Computed values

formula; symmetry; system; method; remark; result; measured
Heusler TiRu2Al; Fm-3m; (110) surface, 4.3 Å film; r2SCAN+SOC; -; work function Φ 4.62 eV; -
ordered Ge₀.₇₅Si₀.₂₅; #160; -; PBEsol+D3(BJ)-ATM; -; computed E_g^dir 0.431 eV; -
Ta₂O₅; #65; -; optB88-vdW; doubtful: it includes the strain energy of another functional's geometry; formation enthalpy -3.15 eV/atom; Ta2O5 (β): formation enthalpy -489 kcal/mol, or -3.029 eV/atom (powder, 298.15 K, combustion bomb calorimetry)
La₃PTe₂; #139; -; PBE+D3; -; electronic DOS g(E_F) 0.318 states/eV per atom; -
hcp Re; #194; -; GGA-PBEsol; doubtful; Fermi-surface average of v_F 5.146 10⁵ m/s; -
HgTe; I-4m2; (100) surface, 14.7 Å film; GGA-PBE; -; density of states N(E) averaged over approximately E_F ± 0.2 eV 0.358 states/eV per atom; -
CdMgO2; R-3m; (10-10) surface, 4.5 Å film; GGA-PBE; -; surface energy per unit area 1.33 J/m²; -
Mg4Ti2SiGeO12; R3; -; LDA; -; orientationally averaged effective hole mass (harmonic average) 1.627 m_e; -
clinopyroxene MgGeO3; C2/c; (001) surface, 10.3 Å film; GGA-PBEsol; -; ionisation energy 6.67 eV; -
In₂GaAs₃; #22; -; GGA-PBE; -; cell volume per atom 27.6 Å³/atom; -
ZrPtSi₂; #31; -; GGA-PBE; -; "a 4.091 Å; b lattice parameter 5.823 Å; lattice constant c 5.350 Å; ρ_calc 8.925 g/cm^3; mean nearest-neighbour (NN) spacing 2.594 Å; closest atom–atom distance 2.526 Å"; -
anticotunnite Cs₂Se; -; -; HSE06; -; "computed largest E_g near the Fermi energy 2.795 eV; computed highest occupied to lowest unoccupied eigenvalue gap 2.795 eV"; -
L12 AuCu3; Pm-3m; (111) surface, 8.6 Å film; r²SCAN; doubtful; density of states N(E) averaged over approximately E_F ± 0.2 eV 0.179 states/eV per atom; -
SrCl₂(100); #58; 6.6 Å thick; r²SCAN; -; surface energy per unit area 0.29 J/m²; -
GeSi7; Pmm2; Sb substituting for Ge, 1 in 4; GGA-PBEsol; -; substitution energy 0.89 eV; -
TiSnSe₄O₁₂; #2; -; GGA-PBEsol; -; "orientationally averaged effective hole mass (harmonic average) 2.265 m_e; alloy formation enthalpy from the P21/c parent compounds SnSe₂O₆ and TiSe₂O₆ -0.852 meV per atom"; -
Mg2CdZnO4; R3m; -; GGA-PBE; -; conduction-band effective mass 0.24 m_e; -
GeSi₂N₄; #11; V_N⁰ defect (site 3 of 4), 28-atom supercell; HSE06; -; "computed largest E_g near the Fermi energy 2.289 eV; computed highest occupied to lowest unoccupied eigenvalue gap 0.000 eV"; -
InGaPAs; Pm; -; PET-OMat-S (machine-learned potential); -; cell volume per atom 25.0 Å³/atom; -
ordered Ge₀.₄Si₀.₆; #12; -; HSE06@PBE; -; computed energy gap 1.05 eV; -
cubic GaAs(110); -; 12.1 Å thick; r²SCAN; -; "mean nearest-neighbour (NN) spacing 2.438 Å; film thickness measured between the outermost atomic centers 10.50 Å; closest atom–atom distance 2.423 Å"; -
MoMnCo2P2; Pmn21; -; GGA-PBEsol; -; magnetic moment 0.52 Bohr magnetons per atom; -
ordered GaP₀.₅As₀.₅(112̄0); #156; 3.9 Å thick; GGA-PBE; -; electron affinity 3.80 eV; -
MoPt₂; -; thin film exposing the (001) face, thickness ≈ 12 Å, Ni substituted for the outermost Pt; GGA-PBEsol; -; density of states N(E) averaged over approximately E_F ± 0.2 eV 1.039 states/eV per atom; -
ordered Ge₀.₅Si₀.₅CrTe₃; #146; -; GGA-PBEsol; -; maximum local spin moment 3.603 μB; -
WGeSi(100); #63; 6.9 Å thick; LDA; doubtful; density of states N(E) averaged over approximately E_F ± 0.2 eV 0.645 states/eV per atom; -
K₂GeF₆(101̄0); #164; 9.7 Å thick; PET-MAD-S 1.6 (machine-learned potential); -; surface energy per unit area 0.27 J/m²; -
1T-RhTe2; P-3m1; (11-20) surface, 9.8 Å film; r²SCAN; -; surface energy per unit area 0.83 J/m²; -
NaCaHSiO₄; #4; -; revPBE; -; "computed largest E_g near the Fermi energy 4.950 eV; computed highest occupied to lowest unoccupied eigenvalue gap 4.950 eV"; -
ordered WSe₁.₂₅Te₀.₇₅; #156; Bi_Se defect (site 3 of 5), sublattice concentration 1/15; PBE+D3(BJ); doubtful; "total magnetization of the cell 0.419 μB; maximum local spin moment 0.045 μB"; -
hexagonal ZnS; -; V_S⁰ defect, 36-atom simulation cell, Zn-rich chemical potentials; GGA-PBEsol; -; defect formation energy 2.14 eV; -
ordered CaI₀.₂₅Br₁.₇₅; #8; -; PET-OMat-S (machine-learned potential); -; "transverse acoustic velocity v_T in polycrystalline form 1.743 km s⁻¹; Debye temperature (elastic) 176.8 K"; -